Computed values

Fe2Zn3 (I4/mmm) by r²SCAN => G 45.6 GPa, E 122 GPa, Poisson's ratio (μ) 0.34, calculated density 7.96 g/cm³, K 124 GPa, universal anisotropy 6.1
Sr2MgNi16 (R3m) by r²SCAN => distance between nearest nickel atoms 2.37 Å, NN Mg–Ni separation 2.38 Å, NN Sr–Ni separation 2.95 Å
Nb₁₂AuGa₃ (Pmmm) by r²SCAN => plasma frequency ωp 2.97 eV, RMS Fermi velocity 2.04 ×10⁵ m/s, ρ0λ product 12.8 ×10⁻¹⁶ Ω m², min. plasma freq. 2.59 eV, highest plasma frequency ωp in any direction 3.17 eV, resistivity scaling figure of merit ρλ for the best axis 11.6 ×10⁻¹⁶ Ω m²
MnCu₃ (I4/mmm) by r²SCAN => single-crystal elastic constant C11 178 GPa, single-crystal elastic constant C12 129 GPa, single-crystal elastic constant C13 117 GPa, single-crystal elastic constant C33 178 GPa, single-crystal elastic constant C44 92.2 GPa, single-crystal elastic constant C66 92.6 GPa
Hf₂ZrS (Cmcm) by r²SCAN => volume-normalised absorption cross-section of a small spherical particle in water over 400–700 nm 14 μm²/μm³, volume-normalised absorption cross-section of a small spherical particle in water over 700–1350 nm 4.3 μm²/μm³
NaNbN₂ (R3̄m) by r²SCAN => mean Bader basin volume V_Bader of Na 7.9 Å^3, mean Bader basin volume V_Bader of Nb 9.8 Å^3, mean Bader basin volume V_Bader of N 14.9 Å^3
CaLuIO6 (P-31c) by r²SCAN shifted to the HSE06 gap => real part of the refractive index at 589 nm with the electric field perpendicular to c 1.87, refractive index along the c axis at 589 nm 1.79
MoNiRu (P2₁/m) by r²SCAN => electron occupation of the 4d subshell per molybdenum atom 5.2, Mo 4d-band center vs. EF (occupied states) -2.81 eV, electron occupation of the 3d subshell per nickel atom 8.8, Ni 3d-band center vs. EF (occupied states) -2.06 eV, electron occupation of the 4d subshell per ruthenium atom 7.2, Ru 4d-band center vs. EF (occupied states) -2.99 eV
Fr₂UCl₆ (P3̄m1) by r²SCAN+U => electron occupation of the 6d subshell per uranium atom 2.2, electron occupation of the 5f subshell per uranium atom 2.8, barycentre of the filled part of the U 5f band referenced to the valence band edge Ev -0.84 eV, electron occupation of the 3p subshell per chlorine atom 5.4, barycentre of the filled part of the Cl 3p band referenced to the valence band edge Ev -2.43 eV
MgRu₂Ga₂ (P4/mbm) by r²SCAN => Im ε_inter at ħω = 0.5 eV 15, Im ε_inter at ħω = 0.75 eV 27, Im ε_inter at ħω = 1 eV 34, Im ε_inter at ħω = 1.25 eV 29, Im ε_inter at ħω = 1.5 eV 29, Im ε_inter at ħω = 2 eV 25
La₃Ru₈P₈ (P4/mmm) by r²SCAN => electron occupation of the 5d subshell per lanthanum atom 2.0, La 5d-band center vs. EF (occupied states) -3.26 eV, electron occupation of the 4f subshell per lanthanum atom 0.2, La 4f-band center vs. EF (occupied states) -1.96 eV, electron occupation of the 4d subshell per ruthenium atom 7.4, Ru 4d-band center vs. EF (occupied states) -3.15 eV
SrNiIrB2 (I-4m2) by r²SCAN => average Bader charge of Sr 1.40 e, average Bader charge of Ni 0.03 e, average Bader charge of Ir -0.88 e, average Bader charge of B -0.28 e
C₇H₂N₄O₄ (P2₁/c) by r²SCAN+rVV10 shifted to the HSE06 gap => refractive index at 589 nm at 57° to the c axis 1.50, real part of the refractive index at 589 nm with the electric field 33° off the a axis 2.65, refractive index nb at 589 nm 2.84
C₂H₆KO₁₀P₂V₂ (P1̄) by r²SCAN+U+rVV10 shifted to the HSE06 gap => optical absorption edge at 1 μm⁻¹ (direct transitions only) 3.75 eV, computed E_onset − Eg 0.24 eV, optical absorption edge at 10 μm⁻¹ (direct transitions only) 5.58 eV, direct absorption coefficient at 589 nm 0.00 per μm, ideal solar cell efficiency η (thickness L = 0.5 μm, direct absorption) 0.4 %
Cs₄K₂CuSi₂O₈ (P4₂/mnm) by r²SCAN => c-axis hole mass mh,c 7.3 m0
Ba₂TaMoO₆ (Fm3̄m) by r²SCAN+U => electric field gradient Vzz at Ba -0.018 ×10²¹ V/m², Ba quadrupolar asymmetry parameter ηQ 0.00, magnitude of the Ba quadrupole coupling constant 0.104 MHz, highest pure quadrupole resonance frequency of barium 0.052 MHz, electric field gradient Vzz at Ta -0.14 ×10²¹ V/m², Ta quadrupolar asymmetry parameter ηQ 0.00